{"compound": "the reaction RhH(PF3)2* + H* → Rh(PF3)2* + H2* on Al/Rh-terminated RhAl(110)", "method": "optB88-vdW//rev-vdW-DF2", "remark": "this method puts whole depositions too far uphill", "reaction energy relative to isolated adsorbed species, without coadsorbate interactions [eV]": 0.21}
{"compound": "splitting of adsorbed CH2CHC into adsorbed CHCHC and one hydrogen adatom on the silicon-terminated (210) face of TiSi (axis lengths b < c < a)", "method": "RPBE//rev-vdW-DF2", "remark": "not checked against measurements", "reaction energy relative to isolated adsorbed species, without coadsorbate interactions [eV]": 0.37}
{"compound": "bare W(110) surface", "system": "reaction LaCp3 → La(C5H5)2* + C5H5* (LaCp3 = tris(cyclopentadienyl)lanthanum), 1.13 nm² surface unit cell", "method": "r2SCAN+rVV10", "remark": "not checked against measurements", "energy of the adsorbed products relative to the separated reactants [eV]": -3.59}
{"compound": "bare Mo(110) surface", "system": "reaction MoOCl4 → MoOCl3* + Cl* at a full inhibitor layer of (dimethylamino)trimethylsilane (bound by SiMe3(NMe2) → SiC5H14N* + ½ H2; 2.0 per nm²), less one molecule per cell,, 1.54 nm² surface unit cell", "method": "optB88-vdW//r2SCAN+rVV10", "remark": "not checked against measurements", "energy of the adsorbed products relative to the separated reactants [eV]": -6.94}
{"compound": "reaction Ti(N(CH3)2)3(Cp)* → Ti(N(CH3)2)2(Cp)* + N(CH3)2* on Al-terminated γ-TiAl(110)", "method": "r2SCAN+rVV10//rev-vdW-DF2", "remark": "this method puts whole depositions too far uphill; the slab's lower magnetic state isn't used", "reaction energy relative to isolated adsorbed species, without coadsorbate interactions [eV]": -1.65}
{"compound": "F-terminated m-HfO2(-111) (18.3 F nm⁻²)", "system": "ligand transfer F* + BCl3 → Cl* + BFCl2, which hands Cl to a top Hf atom (originally bonded to 5 F and 3 O), surface unit cell of 1.31 nm²", "method": "HSE06-D3(BJ)//r2SCAN+rVV10", "remark": "not checked against measurements; a surface atom is also pulled from its site; the product has a lower form; the starting site has a lower form; the surface is metastable, as it has a lower form", "ΔE_rxn (separated reactants → separated products) [eV]": 0.16, "energy to desorb the gaseous product [eV]": 0.53}
{"compound": "clean MgO(100) slab", "system": "ligand transfer O* + CCl4 → O-CCl3* + Cl*, which hands Cl to a top Mg atom (originally bonded to 5 O), surface unit cell of 1.41 nm²", "method": "HSE06-D3(BJ)//r2SCAN+rVV10", "remark": "not checked against measurements; the ligand ends on another atom", "reaction energy relative to the separated reactants [eV]": -1.73}
{"compound": "amorphous Al2O3 with 7.2 OH per nm²", "system": "reaction [C4H10O3Si]H* + MoO2Cl2 → [C4H10O3Si]MoO2Cl* + HCl at a full inhibitor layer of butyltrihydroxysilane (bound by Si(nBu)(OH)3 + OH* → SiC4H11O3* + H2O; 3.6 per nm²), 1.11 nm² cell", "method": "HSE06-D3(BJ)//r2SCAN+rVV10", "remark": "not checked against measurements; one patch of a glass that a learned potential made; the slab has a lower form", "ΔE_rxn (separated reactants → separated products) [eV]": -0.28}